When the potassium–tungsten neutral-atom pair in isolation (CM-frame energies, classical scattering off the repulsive wall of the lowest electronic state found) is calculated with scalar-relativistic LDA (remark: not checked against measurements), the cross section for momentum transfer at an energy of 100 eV is 4.22 Å², the cross section for momentum transfer at an energy of 300 eV is 2.62 Å², the cross section for momentum transfer at an energy of 1000 eV is 1.43 Å² and the cross section for momentum transfer at an energy of 3000 eV is 0.742 Å².
We ran scalar-relativistic PBE0 on the selenium–platinum neutral-atom pair in isolation (CM-frame energies, classical scattering off the repulsive wall of the lowest electronic state found) (remark: not checked against measurements) and found that its cross section for momentum transfer at an energy of 100 eV is 4.75 Å², its cross section for momentum transfer at an energy of 300 eV is 3.17 Å², its cross section for momentum transfer at an energy of 1000 eV is 1.80 Å² and its cross section for momentum transfer at an energy of 3000 eV is 0.999 Å².
We ran scalar-relativistic LDA on the barium–hafnium neutral-atom pair in isolation (CM-frame energies, classical scattering off the repulsive wall of the lowest electronic state found) (remark: not checked against measurements) and found that its cross section for momentum transfer at an energy of 100 eV is 5.76 Å², its cross section for momentum transfer at an energy of 300 eV is 3.70 Å², its cross section for momentum transfer at an energy of 1000 eV is 2.11 Å² and its cross section for momentum transfer at an energy of 3000 eV is 1.19 Å².
We ran scalar-relativistic CCSD(T) on the phosphorus–calcium neutral-atom pair in isolation (CM-frame energies, classical scattering off the repulsive wall of the lowest electronic state found) (remark: not checked against measurements) and found that its cross section for momentum transfer at an energy of 100 eV is 3.37 Å², its cross section for momentum transfer at an energy of 300 eV is 1.93 Å², its cross section for momentum transfer at an energy of 1000 eV is 0.830 Å² and its cross section for momentum transfer at an energy of 3000 eV is 0.361 Å².
We ran scalar-relativistic r²SCAN on the chromium–lead neutral-atom pair in isolation (CM-frame energies, classical scattering off the repulsive wall of the lowest electronic state found) (remark: not checked against measurements) and found that its cross section for momentum transfer at an energy of 100 eV is 4.93 Å², its cross section for momentum transfer at an energy of 300 eV is 3.03 Å², its cross section for momentum transfer at an energy of 1000 eV is 1.65 Å² and its cross section for momentum transfer at an energy of 3000 eV is 0.895 Å².
We ran scalar-relativistic ωB97M-V on the sodium–barium neutral-atom pair in isolation (CM-frame energies, classical scattering off the repulsive wall of the lowest electronic state found) (remark: not checked against measurements) and found that its cross section for momentum transfer at an energy of 100 eV is 3.99 Å², its cross section for momentum transfer at an energy of 300 eV is 2.26 Å², its cross section for momentum transfer at an energy of 1000 eV is 1.13 Å² and its cross section for momentum transfer at an energy of 3000 eV is 0.529 Å².
We ran scalar-relativistic CCSD(T) on an isolated pair of neutral H and Ca atoms (lowest electronic state found, classical scattering by the repulsive part of the potential, by centre-of-mass energy) (remark: not checked against measurements; less sure, as one determinant describes the pair poorly) and found that its cross section for momentum transfer at an energy of 100 eV is 0.839 Å², its cross section for momentum transfer at an energy of 300 eV is 0.353 Å², its cross section for momentum transfer at an energy of 1000 eV is 0.102 Å² and its cross section for momentum transfer at an energy of 3000 eV is 0.0267 Å².
We ran scalar-relativistic PBE0 on the cobalt–zinc neutral-atom pair in isolation (CM-frame energies, classical scattering off the repulsive wall of the lowest electronic state found) (remark: not checked against measurements) and found that its cross section for momentum transfer at an energy of 100 eV is 3.47 Å², its cross section for momentum transfer at an energy of 300 eV is 2.15 Å², its cross section for momentum transfer at an energy of 1000 eV is 1.12 Å² and its cross section for momentum transfer at an energy of 3000 eV is 0.581 Å².
When the calcium–nickel neutral-atom pair in isolation (CM-frame energies, classical scattering off the repulsive wall of the lowest electronic state found) is calculated with scalar-relativistic PBE0 (remark: not checked against measurements), the cross section for momentum transfer at an energy of 100 eV is 3.00 Å², the cross section for momentum transfer at an energy of 300 eV is 1.83 Å², the cross section for momentum transfer at an energy of 1000 eV is 0.997 Å² and the cross section for momentum transfer at an energy of 3000 eV is 0.494 Å².
We ran scalar-relativistic ωB97M-V on an isolated pair of neutral Sc and La atoms (lowest electronic state found, classical scattering by the repulsive part of the potential, by centre-of-mass energy) (remark: not checked against measurements) and found that its cross section for momentum transfer at an energy of 100 eV is 4.69 Å², its cross section for momentum transfer at an energy of 300 eV is 2.86 Å², its cross section for momentum transfer at an energy of 1000 eV is 1.46 Å² and its cross section for momentum transfer at an energy of 3000 eV is 0.753 Å².
When a free pair of neutral zirconium atoms (CM-frame energies, classical scattering off the repulsive wall of the lowest electronic state found) is calculated with scalar-relativistic LDA (remark: not checked against measurements), the cross section for momentum transfer at an energy of 100 eV is 4.67 Å², the cross section for momentum transfer at an energy of 300 eV is 3.04 Å², the cross section for momentum transfer at an energy of 1000 eV is 1.67 Å² and the cross section for momentum transfer at an energy of 3000 eV is 0.866 Å².
When the cadmium–platinum neutral-atom pair in isolation (CM-frame energies, classical scattering off the repulsive wall of the lowest electronic state found) is calculated with scalar-relativistic ωB97M-V (remark: not checked against measurements), the cross section for momentum transfer at an energy of 100 eV is 5.58 Å², the cross section for momentum transfer at an energy of 300 eV is 3.65 Å², the cross section for momentum transfer at an energy of 1000 eV is 2.11 Å² and the cross section for momentum transfer at an energy of 3000 eV is 1.19 Å².
When the chromium–rhodium neutral-atom pair in isolation (CM-frame energies, classical scattering off the repulsive wall of the lowest electronic state found) is calculated with scalar-relativistic LDA (remark: not checked against measurements), the cross section for momentum transfer at an energy of 100 eV is 3.61 Å², the cross section for momentum transfer at an energy of 300 eV is 2.36 Å², the cross section for momentum transfer at an energy of 1000 eV is 1.36 Å² and the cross section for momentum transfer at an energy of 3000 eV is 0.714 Å².
We ran scalar-relativistic MP2 on the sodium–lutetium neutral-atom pair in isolation (CM-frame energies, classical scattering off the repulsive wall of the lowest electronic state found) (remark: not checked against measurements) and found that its cross section for momentum transfer at an energy of 100 eV is 3.55 Å², its cross section for momentum transfer at an energy of 300 eV is 2.04 Å², its cross section for momentum transfer at an energy of 1000 eV is 1.06 Å² and its cross section for momentum transfer at an energy of 3000 eV is 0.529 Å².
We ran scalar-relativistic LDA on the carbon–antimony neutral-atom pair in isolation (CM-frame energies, classical scattering off the repulsive wall of the lowest electronic state found) (remark: not checked against measurements) and found that its cross section for momentum transfer at an energy of 100 eV is 2.82 Å², its cross section for momentum transfer at an energy of 300 eV is 1.61 Å², its cross section for momentum transfer at an energy of 1000 eV is 0.771 Å² and its cross section for momentum transfer at an energy of 3000 eV is 0.334 Å².
We ran scalar-relativistic MP2 on a free pair of neutral magnesium atoms (CM-frame energies, classical scattering off the repulsive wall of the lowest electronic state found) (remark: not checked against measurements) and found that its cross section for momentum transfer at an energy of 100 eV is 2.39 Å², its cross section for momentum transfer at an energy of 300 eV is 1.33 Å², its cross section for momentum transfer at an energy of 1000 eV is 0.534 Å² and its cross section for momentum transfer at an energy of 3000 eV is 0.212 Å².